With RPBE on r²SCAN geometries, we obtain for Zr diffusing by the vacancy mechanism in diniobium nitride (space group P-31m) (on the Nb sublattice, in a pair with one Nb vacancy) (remark: not checked against measurements; activation energies built on it missed their lab check) a migration barrier within the (001) plane of 2.99 eV, an upper bound on the migration barrier for three-dimensional diffusion of 3.56 eV and a maximum saddle-point energy of the dopant-moving jumps, with the lowest dopant–vacancy pair as zero of 2.65 eV.
With GGA-PBEsol, we obtain for diffusion of the interstitial F along the (112)[1-10] symmetric tilt grain boundary in C11b MoSi2 (remark: not checked against measurements; some host atoms leave their sites in the lowest form; not relaxed in its magnetic state) a migration energy along [11-1] of 1.62 eV, an excess migration barrier over bulk for the easiest direction of 1.32 eV and a migration barrier in the easiest direction minus the bulk's, plus the segregation energy of -1.89 eV.
Calculations on Ga migration by the interstitial mechanism in NiSi2 (space group Fm-3m) with optB86b-vdW on r²SCAN geometries (remark: not checked against measurements) yield a migration energy for three-dimensional diffusion of 1.28 eV and a dissolution energy of Ga at the rate-limiting saddle point (reference: bulk gallium) of 4.92 eV.
Calculations on interstitial Ir (Ir_i) diffusion in titanium disilicide (space group Cmcm) (cell edges ordered a < c < b) with PBEsol on r²SCAN geometries (remark: not checked against measurements) yield a migration barrier within the (010) plane of 3.17 eV, an upper bound on the migration barrier for three-dimensional diffusion of 4.27 eV and a dissolution energy of Ir at the rate-limiting saddle point (reference: bulk iridium) of 4.17 eV.
Calculations on interstitial Al (Al_i) diffusion in α-quartz germanium oxide (space group P3_121) (path: the lowest for long-range travel along one line, charge +3) with HSE (remark: not checked against measurements) yield a migration barrier of 0.46 eV.
Calculations on Cr diffusing by the vacancy mechanism in palladium silicide (space group P-62m) (on the Pd sublattice, in a pair with one Pd vacancy) with PBEsol on r²SCAN geometries (remark: not checked against measurements; activation energies built on it missed their lab check) yield a migration barrier within the (001) plane of 1.31 eV, an upper bound on the migration barrier for three-dimensional diffusion of 1.55 eV and a maximum saddle-point energy of the dopant-moving jumps, with the lowest dopant–vacancy pair as zero of 1.23 eV.
Calculations on interstitial vanadium diffusion in tungsten carbide (space group P-6m2) with PBEsol on r²SCAN geometries (remark: not checked against measurements) yield a migration barrier within the (001) plane of 2.20 eV, a migration energy for three-dimensional diffusion of 3.44 eV and a dissolution energy of V at the rate-limiting saddle point (reference: bulk vanadium) of 10.39 eV.
With PBEsol on r²SCAN geometries, we obtain for interstitial Re (Re_i) diffusion in dimolybdenum nitride (space group I4_1/amd) (remark: not checked against measurements; the host's order may not be its lowest; the perfect host can distort, which makes this less sure; a lower, disordered structure isn't counted) a migration energy for three-dimensional diffusion of 0.48 eV and a dissolution energy of Re at the rate-limiting saddle point (reference: bulk rhenium) of 7.55 eV.